DFT results

Compound, Space group, System, Theory, Remark, Calculated E_g [eV], experiment
ordered Sn₀.₅Ge₀.₂₅Si₀.₂₅, P-4m2, -1% biaxial strain in the (001) plane, r²SCAN, -, 0.2, -
Cd₂NiO₆Zn₃, R3, -, HSE, doubtful, 1.2, -
S₆Si₂Ti, P-31m, -, PBEsol+DMFT, -, 0.0, -
AuBa₂ClO₂, R-3m, +2% biaxial strain in the (11-20) plane, r²SCAN, -, 2.6, -
A15 Cr₃Ge, -, -1.5% biaxial strain in the (111) plane, GGA-PBEsol, -, 0.0, "unstrained Cr3Ge (A15, Pm-3n): band gap 0 eV (a metal, no gap)"
BaMg3La2, P4/mmm, -1.5% uniaxial strain along [110], GGA-PBEsol, -, 0.0, -
CGa₂Ni₂Y, P4/mmm, -, SCAN+rVV10, -, 0.0, -
AlGaNbTi, Pmmm, "+2% biaxial strain in the (100) plane, other dimensions held", r2SCAN+SOC, -, 0.0, -
Al₂Fe₆Ga₃V, Immm, -, GGA-PBEsol, -, 0.0, -
In2AlGaSe6, P1, -, DD-PBE0, -, 1.9, -
NbW2S4Te2, Cm, at 3 GPa, HISS, -, 0.0, -
As₂Ba₂Mg, Cmc2₁, -, RS-DDH, -, 1.6, -
Mg₂Si, Fm-3m, +2% uniaxial strain along [111], r2SCAN0, -, 1.3, "unstrained Mg2Si (antifluorite, Fm-3m): band gap 0.77 eV (0 K, indirect)"
ordered Nb₀.₅Ta₀.₅S₁.₅Se₀.₅, P3m1, -, HSE, -, 0.0, -
B₄Ca₂Ni₂Rh₃, Fmmm, -, r2SCAN+rVV10, -, 0.0, -
Co2AlSi, Fm-3m, +0.8% biaxial strain in the (110) plane, HISS, -, 0.0, -